Simulation summary

| Compound | Space group | System | Theory | Remark | Result |
|---|---|---|---|---|---|
| GaF3(01-12) (5-fold-coordinated site) | - | ligand transfer F* + SOCl2 → Cl* + SOFCl, which hands Cl to a top Ga atom (originally bonded to 5 F), periodic surface cell, 2.01 nm² in area | ωB97M-V//r²SCAN+rVV10 | r2SCAN+rVV10 missed its lab check on barriers; a more strongly bound state lies off this path; the barrier may be largely the molecule's release from another site; the ligand ends on another atom | overall energy barrier, desorption included (largest energy rise from any state to any later state) 1.07 eV |
| B-niobia | C2/c | Ba_Nb | DD-RSH-CAM | - | shortest Ba–O bond length, q = +3 2.50 Å; Ba displacement from the ideal lattice site, charge state +3 0.58 Å; shortest Ba–O bond length, q = +1 2.44 Å; Ba displacement from the ideal lattice site, charge state +1 0.62 Å; shortest Ba–O bond length, q = 0 2.44 Å; Ba displacement from the ideal lattice site, charge state 0 0.57 Å |